Calculated properties

DFT-PBEsol predicts that a (110) slab of Br₆CrCs₂K in Fm3̄m (d_slab = 15.7 Å) has a maximum spin magnetic moment on a single atom of 2.847 μB.
DFT-HSE06 predicts that a (112̄0) slab of AlCrF₆ in R3̄ (d_slab = 7.4 Å) has a maximum spin magnetic moment on a single atom of 2.568 μB.
mBJ gives BaF₆KV in P3m1 a maximum spin magnetic moment on a single atom of 1.769 μB.
HISS predicts that a (100) slab of CoFeNiPt in I4̄m2 (d_slab = 7.3 Å) has a maximum spin magnetic moment on a single atom of 3.512 μB.
DFT (LDA) predicts that CaLa₂O₆Ru in P2₁/c has a maximum spin magnetic moment on a single atom of 1.372 μB.
BLYP gives CdFe₂O₄ in I4₁/amd a maximum spin magnetic moment on a single atom of 3.830 μB.
mTASK gives NdBr3 in Cmcm a maximum spin magnetic moment on a single atom of 2.960 μB.
BLYP predicts that CsF₄Fe in P4/nmm (remark: not the ground state) has a maximum spin magnetic moment on a single atom of 4.161 μB.
LDA+U predicts that ilmenite NiTiO3 in R-3 has a maximum spin magnetic moment on a single atom of 1.687 μB. Experimentally, NiTiO3 (R-3) has an ordered moment of 2.25 μB (ilmenite, for Ni).
DFT-PBEsol gives F₆NiZr in R3̄ a maximum spin magnetic moment on a single atom of 1.682 μB.
r²SCAN+rVV10 predicts that AlO₆Sc₂V in R3 has a maximum spin magnetic moment on a single atom of 1.584 μB.
DFT-r2SCAN gives FeKSSe in P2 a maximum spin magnetic moment on a single atom of 3.355 μB.